Calculated properties

Task: estimate the PBEsol ΔSCF on HSE06 geometries result for an O atom (bonded to 1 H at 0.96 Å and 3 Zr at 2.24 to 2.50 Å; bonded to the added H; 1.8 Å into the amorphous ZrO2 from the interface) at interstitial H (charge +1; 0.9 Å into the amorphous ZrO2 from the interface) in a stack of amorphous SiO₂ with an amorphous ZrO₂ overlayer (remark: atoms' shifts narrowly missed their lab check; one small model of the interface; includes a wider rearrangement of the stack).
Answer: core-level O 1s binding-energy shift (relative to the mean line inside the amorphous ZrO2 without the defect) 1.90 eV, initial-state part of the O 1s shift (relative to the mean line inside the amorphous ZrO2 without the defect) 0.92 eV and final-state (screening) part of the O 1s shift (relative to the mean line inside the amorphous ZrO2 without the defect) 0.98 eV

Task: estimate the LAK ΔSCF on r2SCAN geometries result for an O atom (neighbours In at 2.09 Å (which has 5 O), In at 2.18 Å (6 O), In at 2.22 Å (6 O), In at 2.27 Å (6 O)) in glassy In₂O₃ (melt-quench model no. 7, without defects) (remark: not checked against measurements; a learned potential made the glass).
Answer: core-level O 1s binding-energy shift (relative to its element's mean in the defect-free film) -0.03 eV

Task: estimate the LAK ΔSCF on r2SCAN geometries result for an O atom (neighbours Ga at 1.82 Å (which has 4 O), Ga at 1.94 Å (4 O), Ga at 1.95 Å (4 O); 1.69 Å from the defect) at an O vacancy (charge +2; the missing O was bonded to 2 Ga and 1 Zn; nearest metals Ga at 1.9 Å, Ga at 2.1 Å, Zn at 2.5 Å, Ga at 3.4 Å and Ga at 3.5 Å) in a-GaZnO (Ga:Zn = 2:1) (remark: not checked against measurements; a learned potential made the glass; without the cell's charged background, about 0.2 eV higher per unit of positive charge).
Answer: core-level O 1s binding-energy shift (relative to its element's mean in the defect-free film) 1.30 eV

Q: What does LAK ΔSCF on r2SCAN geometries give for an O atom (neighbours In at 2.12 Å (which has 5 O), In at 2.19 Å (6 O), In at 2.20 Å (6 O), In at 2.24 Å (6 O)) in amorphous In-Ga-Zn-O (In:Ga:Zn = 2:1:1) (melt-quench model no. 8, without defects) (remark: not checked against measurements; a learned potential made the glass)?
A: The core-level O 1s binding-energy shift (relative to its element's mean in the defect-free film) is -0.19 eV.